According to LAK, monoclinic ReGe2 (space group C2/m) (r2SCAN-relaxed structure, b < c < a) has a Fermi velocity averaged over the Fermi surface of 2.63 ×10⁵ m/s. According to PBEsol, 4H-Ag (r2SCAN-relaxed structure) has a Fermi velocity averaged over the Fermi surface of 13.9 ×10⁵ m/s. At the PBEsol level, Pt5AgSi (space group P4/mmm) (r2SCAN structure) shows a Fermi velocity averaged over the Fermi surface of 5.74 ×10⁵ m/s. According to r2SCAN + spin-orbit coupling, half-Heusler MgPdSb (space group F-43m) (r2SCAN structure) has a Fermi velocity averaged over the Fermi surface of 8.93 ×10⁵ m/s. At the r2SCAN level, orthorhombic CaPdAl (space group Pbcm) (crystal structure from r2SCAN, cell edges c, a, b in order of increasing length) shows a Fermi velocity averaged over the Fermi surface of 6.14 ×10⁵ m/s. According to PBEsol, epsilon-ZrH2 (r2SCAN-relaxed structure) has a Fermi velocity averaged over the Fermi surface of 5.06 ×10⁵ m/s. At the LAK level, rhombohedral Lu3Pd4 (space group R-3) (r2SCAN-relaxed structure) shows a Fermi velocity averaged over the Fermi surface of 5.20 ×10⁵ m/s. According to PBEsol, MoSi2-type Au2Al (space group I4/mmm) (r2SCAN-relaxed structure) (remark: the lattice has imaginary phonons at 295 K in one or more functionals) has a Fermi velocity averaged over the Fermi surface of 12.3 ×10⁵ m/s. According to PBEsol, Zr2Ga (space group I4/mcm) (r2SCAN structure) has a Fermi velocity averaged over the Fermi surface of 3.85 ×10⁵ m/s. At the PBEsol level, tetragonal PtPb2 (space group I4/mcm) (r2SCAN-relaxed structure) shows a Fermi velocity averaged over the Fermi surface of 7.44 ×10⁵ m/s. According to r2SCAN, cubic Li2IrGa (space group F-43m) (r2SCAN-relaxed structure) has a Fermi velocity averaged over the Fermi surface of 9.32 ×10⁵ m/s. According to PBEsol, Mg2Ir5BeB2 (space group P4/mbm) (r2SCAN structure) has a Fermi velocity averaged over the Fermi surface of 6.28 ×10⁵ m/s. At the HSE06 level, orthorhombic Y4C5 (space group Pbam) (crystal structure from r2SCAN, cell edges c, a, b in order of increasing length) shows a Fermi velocity averaged over the Fermi surface of 5.72 ×10⁵ m/s. According to r2SCAN + spin-orbit coupling, Sc3GaC (space group Pm-3m) (r2SCAN structure) (remark: its Fermi surface is small, so slight doping could change this greatly) has a Fermi velocity averaged over the Fermi surface of 2.37 ×10⁵ m/s. At the HSE06 level, GeNb3S6 (space group P63/mcm) (r2SCAN structure) shows a Fermi velocity averaged over the Fermi surface of 4.59 ×10⁵ m/s. At the LAK level, orthorhombic LuPdGa2 (space group Cmcm) (geometry optimized at the r²SCAN level, axis convention a < c < b) shows a Fermi velocity averaged over the Fermi surface of 7.16 ×10⁵ m/s. At the LAK level, Ni13Ga9 (space group C2/m) (r2SCAN structure, axes b < c < a) shows a Fermi velocity averaged over the Fermi surface of 3.28 ×10⁵ m/s. At the r2SCAN + spin-orbit coupling level, orthorhombic TiRuSi (space group Ima2) (crystal structure from r2SCAN, cell edges c, a, b in order of increasing length) shows a Fermi velocity averaged over the Fermi surface of 2.82 ×10⁵ m/s. According to LAK, KGa (space group Pnma) (r2SCAN structure, axes b < c < a) has a Fermi velocity averaged over the Fermi surface of 5.10 ×10⁵ m/s. According to LAK, tetragonal CaGa2Al2 (space group I4/mmm) (r2SCAN-relaxed structure) has a Fermi velocity averaged over the Fermi surface of 8.29 ×10⁵ m/s. At the PBEsol level, LuTl3 (space group Pm-3m) (r2SCAN structure) shows a Fermi velocity averaged over the Fermi surface of 9.79 ×10⁵ m/s. At the r2SCAN level, tetragonal RhSn2 (space group I4/mcm) (r2SCAN-relaxed structure) shows a Fermi velocity averaged over the Fermi surface of 7.89 ×10⁵ m/s. According to LAK, tetragonal ScNi2Si2 (space group I4/mmm) (r2SCAN-relaxed structure) has a Fermi velocity averaged over the Fermi surface of 4.68 ×10⁵ m/s. According to HSE06, tetragonal BaPt2Cd4 (space group P42/mnm) (r2SCAN-relaxed structure) has a Fermi velocity averaged over the Fermi surface of 9.36 ×10⁵ m/s. At the LAK level, Heusler Ni2VAl (r2SCAN-relaxed structure) (remark: the lattice has imaginary phonons at 295 K in one or more functionals) shows a Fermi velocity averaged over the Fermi surface of 2.95 ×10⁵ m/s. At the HSE06 level, CaMg2 (space group P63/mmc) (r2SCAN structure) shows a Fermi velocity averaged over the Fermi surface of 7.12 ×10⁵ m/s. At the HSE06 level, LaNiGa2 (space group Cmmm) (r2SCAN structure, axes a < c < b) shows a Fermi velocity averaged over the Fermi surface of 5.59 ×10⁵ m/s. According to PBEsol, orthorhombic LaNiSn2 (space group Cmcm) (geometry optimized at the r²SCAN level, axis convention a < c < b) has a Fermi velocity averaged over the Fermi surface of 5.47 ×10⁵ m/s. At the r2SCAN level, tetragonal Nb2OsB2 (space group P4/mnc) (r2SCAN-relaxed structure) shows a Fermi velocity averaged over the Fermi surface of 3.24 ×10⁵ m/s. At the r2SCAN + spin-orbit coupling level, orthorhombic Na2HgPb (space group Cmcm) (DFT structure at the r2SCAN level, a axis longest and c shortest) shows a Fermi velocity averaged over the Fermi surface of 4.24 ×10⁵ m/s. At the LAK level, orthorhombic Zr3Ga5 (space group Cmcm) (at the r2SCAN equilibrium geometry, lattice constants ordered b < a < c) shows a Fermi velocity averaged over the Fermi surface of 4.85 ×10⁵ m/s. At the HSE06 level, YZn12 (space group I4/mmm) (r2SCAN structure) shows a Fermi velocity averaged over the Fermi surface of 12.2 ×10⁵ m/s.